| formula | system | functional | remark | result |
|---|---|---|---|---|
| indium gallium oxide (amorphous, 1 In per 2 Ga) | In atom (bonded to 6 O; 3.90 Å from the defect) at an O vacancy holding one H (charge -1; as H on metal; the missing O was bonded to 3 Ga; nearest metals Ga at 1.6 Å, In at 2.2 Å, Ga at 2.3 Å, Ga at 2.9 Å and Ga at 3.4 Å) | LAK on r2SCAN geometries | such values missed their lab check, which had only other elements; a learned potential made the glass; metals trap two of the electrons, and in HSE06 such forms are almost never as stable as charge +1 | quadrupole coupling constant C_Q of ¹¹⁵In -142 MHz |
| Al adatom on Rh(111) | - | DFT (PBEsol) | the same calculation in r2SCAN+rVV10 missed its lab check on barriers | lowest hopping diffusion barrier 0.205 eV |